First-principles data

When a neutral S interstitial in Sn2S3Se (P3m1) (36-atom cell, from the pure elements) is calculated with PBE+D3(BJ), the defect formation energy is 1.04 eV.
When neutral V_W in WTaN2 (Pmm2, orthorhombic) (relative to the pure elements, supercell of 32 atoms) is calculated with GGA-PBEsol, the defect formation energy is -1.78 eV.
We ran MACE-MPA-0 (machine-learned potential) on neutral Ta_Si (next to 5 Si, 2 Ta and 3 W) in WTaSi4 (Cmmm, orthorhombic) (relative to the pure elements, supercell of 36 atoms) and found that its defect formation energy is 1.87 eV.
When neutral V_N (site 3 of 4) in Sc2YN3 (P2/m, monoclinic) (relative to the pure elements, supercell of 24 atoms) is calculated with r²SCAN, the defect formation energy is 4.00 eV.